Calculated properties

Crystal & Space group & Method & Remark & Result \\
\hline
Ag12In3Au & Im-3m & r²SCAN & - & lattice constant a 8.336 Å; density 10.53 g/cm³; mean distance to the nearest neighbour 2.934 Å \\
W3Te4 & P63/m & rMS-RPBEl & doubtful: it includes the strain energy of another functional's geometry & energy of formation 0.27 eV/atom \\